First-principles data

r2SCAN ΔSCF predicts that tungsten replacing hafnium adjacent to yttrium replacing hafnium in baddeleyite-type HfO2 (charge +1, atom: W with 7 O at 1.86 to 2.22 Å, part of the defect) (remark: such values missed their lab check, which had only other elements) has a core-level W 4f binding-energy shift (relative to W on Hf's site at charge +2) of -0.27 eV, an initial-state part of the W 4f shift (relative to W on Hf's site at charge +2) of -0.29 eV and a final-state (screening) part of the W 4f shift (relative to W on Hf's site at charge +2) of 0.02 eV.
LAK ΔSCF on r2SCAN geometries gives a W atom (bonded to 1 H at 1.87 Å, 2 O at 2.03 to 2.08 Å and 6 W at 2.72 to 3.27 Å; bonded to the added H; in the electrode's outer plane that the polarization points away from) at interstitial H (0.9 Å outside the electrode's outer plane that the polarization points away from) in a stack of orthorhombic Hf0.5Zr0.5O2 film between (001)-oriented tungsten electrodes, with 6.0 extra oxygen atoms per square nanometer (remark: atoms' shifts narrowly missed their lab check; one small model of the interface; the stack has a lower, rebuilt form) a core-level W 4f binding-energy shift (relative to the same atom without the defect) of 0.17 eV.
HSE06 ΔSCF on r2SCAN geometries gives aluminum replacing zirconium adjacent to tungsten replacing hafnium in ordered Hf0.5Zr0.5O2 (Pc) (polar orthorhombic phase, Hf and Zr in alternate (001) planes, charge +1, atom: W with 7 O at 1.85 to 2.24 Å, part of the defect) (remark: such values missed their lab check, which had only other elements) a core-level W 4f binding-energy shift (relative to W on Hf's site at charge +2) of -0.32 eV.